First-principles data

Ni2RuW (space group I-4m2, No. 119), iron substituting for ruthenium, 1/8 substitution by vdW-DF2 (remark: doubtful: it includes the strain energy of another functional's geometry) -> substitution energy 0.09 eV
SnHgS (space group P3m1, No. 156) by OFR2 (remark: doubtful: the gap is so narrow that the bands may be inverted) -> hole mass (harmonic mean over directions) 0.449 m_e
CaRhSn2 (space group P21/m) by r²SCAN -> lattice constant a 4.368 Å, lattice constant b 7.465 Å, lattice constant c 5.867 Å, density 7.112 g/cm³, mean distance to the nearest neighbour 2.795 Å, mean distance from Ca to its 13 nearest neighbours 3.348 Å
Ga4CoRu2Sc (space group R-3m, No. 166), (11-20) facet, 4.2 Å slab by r²SCAN+rVV10 (remark: doubtful: it includes the strain energy of another functional's geometry) -> surface energy 1.58 J/m2
Cr2W3V3, (010)-oriented slab, film thickness ca. 8 Å, Miller indices {110} in the underlying tetragonal lattice, Mo substitution at the outermost V positions by HSE -> calculated band gap 0.00 eV
Al6Sr5 (space group P-6m2, No. 187), hafnium substituting for strontium (14-fold site), 1/20 substitution by PET-OMat-S (machine-learned potential) -> substitution energy 0.76 eV
Al4InPSb4 (space group I-4, No. 82), (100) facet, 19.2 Å slab by r²SCAN+D3(BJ) -> ionization energy 5.20 eV
Ga6Y2La (space group R-3m, No. 166) by SCAN (remark: doubtful: it includes the strain energy of another functional's geometry) -> formation energy -0.80 eV/atom